Within r²SCAN+rVV10//rev-vdW-DF2, CH3C(CH)(CH3)NH2_ads on ruthenium (0001) (remark: the same calculation in rev-vdW-DF2 missed its lab check) is found to have a formation energy (gas-phase references: CH4, NH3, H2) of 1.95 eV.